Calculated properties

formula  symmetry  method  result
ZnCdMg2Se2S2  C2  r²SCAN  mean nearest-neighbour (NN) distance of selenium for a coordination number of 4 2.559 Å; mean nearest-neighbour (NN) distance of sulfur for a coordination number of 4 2.453 Å
Ag2SnSTeSe  Cc  r²SCAN  mean nearest-neighbour (NN) distance of selenium for a coordination number of 4 2.632 Å; mean nearest-neighbour (NN) distance of tellurium for a coordination number of 4 2.775 Å
LiNaK2TeSe  I2_12_12_1  r²SCAN  mean nearest-neighbour (NN) distance of selenium for a coordination number of 4 2.807 Å
AlHg2CuSe2S2  Fmm2  r²SCAN  mean nearest-neighbour (NN) distance of selenium for a coordination number of 4 2.540 Å
ZnBeTeSe  P1  r²SCAN  mean nearest-neighbour (NN) distance of selenium for a coordination number of 4 2.380 Å
Zn2Ag4Si2Se5S3  P1  GGA-PBEsol  mean nearest-neighbour (NN) distance of selenium for a coordination number of 4 2.498 Å
Cu3TlSeS  C2/m  r²SCAN  mean nearest-neighbour (NN) distance of selenium for a coordination number of 4 2.453 Å; mean nearest-neighbour (NN) distance of sulfur for a coordination number of 4 2.299 Å
In2CuLiTe2Se2  Fmm2  HSE  mean nearest-neighbour (NN) distance of selenium for a coordination number of 4 2.577 Å
ZnAg2SiSe4  Pc  GGA-PBEsol  mean nearest-neighbour (NN) distance of selenium for a coordination number of 4 2.490 Å
Al2Li2Te3Se  C2  HSE  mean nearest-neighbour (NN) distance of selenium for a coordination number of 4 2.497 Å; mean nearest-neighbour (NN) distance of tellurium for a coordination number of 4 2.692 Å
Sc4SeS3Cl4  Fmm2  HSE06+D3  mean nearest-neighbour (NN) distance of selenium for a coordination number of 4 2.661 Å
TeSeO4  C222_1  r²SCAN  mean nearest-neighbour (NN) distance of selenium for a coordination number of 4 1.874 Å